First-principles data

DFT-PBEsol run on NiZnAs(001) surface [P4/nmm, no. 129], 22.1 Å thick film finished: electron work function = 4.6 eV
rVV10 run on Ta2NbRu4Co5 [Pm] finished: density of states N(E) averaged over approximately EF ± 0.4 eV = 1.083 states/eV per atom
hybrid DFT (HSE06) run on Sc5GaN6 [C2/m] finished: computed largest eigenvalue gap in the neighborhood of the Fermi level = 1.496 eV, computed energy of the lowest unoccupied state relative to the highest occupied state = 1.496 eV
GAM run on SrYO(001) surface [C2/m, no. 12], 7.8 Å thick film (remark: doubtful: it includes the strain energy of another functional's geometry) finished: surface formation energy = 0.7 J/m^2
DFT (r2SCAN) run on TaWS₂Se₂, neutral missing sulfur atom (next to 2 Ta and 1 W) in a sheet, 36-atom simulation cell, with respect to the elemental phases finished: defect formation enthalpy ΔHf = 3.0 eV
hybrid DFT (HSE06) run on Sc₇CoBr₁₂ [R-3, no. 148] finished: computed largest eigenvalue gap in the neighborhood of the Fermi level = 1.925 eV, computed energy of the lowest unoccupied state relative to the highest occupied state = 0.848 eV
PET-MAD-S 1.6 (machine-learned potential) run on Ba₅SnS₆ [C2/m, no. 12] finished: formation enthalpy = -2.1 eV atom⁻¹
DD-r²SCANH run on YSc₂N₃ [Pmmn, no. 59], carbon replacing nitrogen (next to 4 Sc and 2 Y), with 4.17% carbon (remark: doubtful: the run may have ended in a false, metastable or unconverged electronic or spin state) finished: computed largest eigenvalue gap in the neighborhood of the Fermi level = 0.467 eV, computed energy of the lowest unoccupied state relative to the highest occupied state = 0.000 eV, net μ_spin per cell = 0.250 Bohr magnetons, maximum local spin moment = 0.126 Bohr magnetons
rMS-RPBEl run on LaY₂In(100) surface [I-4m2, no. 119], 9.5 Å thick film finished: electron work function = 2.9 eV
DFT-PBEsol run on Al₅GaNP₃As₂ [Pm, no. 6] finished: mean atomic volume = 19 A^3/atom
DFT (r2SCAN) run on CoNiInSb [P21], (100) surface, 19.4 Å film finished: average nearest-neighbor distance = 2.539 angstrom, slab thickness between the outermost nuclei = 18.98 angstrom, shortest interatomic contact = 2.481 angstrom
DFT-PBEsol run on Ta₃Nb₄C₂N₅ [P3m1, no. 156], sulfur replacing nitrogen (site 1 of 5), with 20% sulfur finished: density of states N(E) averaged over approximately EF ± 0.4 eV = 0.358 states/eV per atom
OFR2 run on MgAuCu₂ [I4/mmm, no. 139] finished: density of states N(E) averaged over approximately EF ± 0.2 eV = 0.296 states/eV per atom, mean magnitude of the group velocity on the Fermi surface = 10.88 10⁵ m/s
DFT (r2SCAN) run on AgSnSi₂Te₄ [P2/m, no. 10] finished: lattice parameter a = 7.183 angstrom, unit cell dimension b = 4.153 angstrom, c-axis length = 7.391 angstrom, ρ_calc = 6.314 g cm⁻³, average nearest-neighbor distance = 2.912 angstrom, mean nearest-neighbour (NN) distance of silicon for a coordination number of 6 = 2.885 angstrom
hybrid DFT (HSE06) run on NiCuAl₃ [P3m1, no. 156] finished: density of states N(E) averaged over approximately EF ± 0.4 eV = 0.158 states/eV per atom
r²SCAN+rVV10 run on ZrSnTe₄ [Cmc2₁, no. 36] finished: mean atomic volume = 32 A^3/atom
hybrid DFT (HSE06) run on InGaZnO₄ [R3m, no. 160], arsenic replacing gallium, 1/4 substitution (remark: doubtful: it includes the strain energy of another functional's geometry) finished: substitution energy = 4.0 eV
DFT-PBEsol run on RuRh₂Pt₆(010) surface [C2/m, no. 12], 3.9 Å thick film finished: density of states N(E) averaged over approximately EF ± 0.2 eV = 1.699 states/eV per atom
DFT (r2SCAN) run on Sc₃InO₂ [Pmmn, no. 59] finished: lattice parameter a = 3.501 angstrom, unit cell dimension b = 10.66 angstrom, c-axis length = 5.791 angstrom
WC run on Co(0001) surface [P6/mmm, no. 191], 10.4 Å thick film finished: net magnetic moment μ = 1.7 μB per atom
DFT-PBEsol run on Fe₂GaSi [P4/mmm, no. 123], cobalt replacing iron, 1/16 substitution (remark: doubtful) finished: net μ_spin per cell = 0.002 Bohr magnetons
DFT (LDA) run on TaSnS₄ [C2/m, no. 12], sheet, 1L (remark: doubtful: it includes the strain energy of another functional's geometry) finished: formation enthalpy = -0.7 eV atom⁻¹
DFT-PBEsol run on Co3GaAl2 [P4/mmm] finished: mean atomic volume = 11 A^3/atom
hybrid DFT (HSE06) run on Cu3Sn, (001) film, about 10 Å thick, with Ti for the outermost Sn finished: computed bandgap = 0.0 eV
hybrid DFT (HSE06) run on Rb₂PuCl₆ [P-3m1, no. 164] finished: computed energy of the lowest unoccupied state relative to the highest occupied state = 2.960 eV, maximum local spin moment = 4.241 Bohr magnetons
rMS-RPBEl run on MgPdGa(100) surface [I4mm, no. 107], 8.1 Å thick film finished: density of states N(E) averaged over approximately EF ± 0.2 eV = 0.343 states/eV per atom
hybrid DFT (HSE06) run on Ag₃VSe₄ [P-43m, no. 215], neutral interstitial silver, 32-atom simulation cell, with respect to the elemental phases (remark: doubtful: it includes the strain energy of another functional's geometry) finished: defect formation enthalpy ΔHf = 0.8 eV
DFT-PBEsol run on ScIn₂CrO₆ [R3, no. 146], manganese replacing chromium, 1/4 substitution finished: net μ_spin per cell = 13 Bohr magnetons, maximum local spin moment = 3.333 Bohr magnetons
BEEF-vdW run on Sc4AsSbBi2 [P2/m], Sn substituting for Sb, 1 in 4 (remark: doubtful: it includes the strain energy of another functional's geometry) finished: substitution energy = 1.0 eV
MACE-MPA-0 (machine-learned potential) run on ZrTi₅NbN₇ [Cm, no. 8], phosphorus replacing nitrogen (site 1 of 7), 1/21 substitution finished: substitution energy = 2.1 eV
hybrid DFT (HSE06) run on Rb₂AgBr₃Cl [Amm2, no. 38], selenium replacing chlorine, with 25% selenium finished: density of states N(E) averaged over approximately EF ± 0.4 eV = 0.336 states/eV per atom
DFT-PBEsol run on La₃Rh₇Au₂ [C2/m, no. 12], neutral missing rhodium atom (6-fold site), 36-atom simulation cell, with respect to the elemental phases finished: defect formation enthalpy ΔHf = 2.3 eV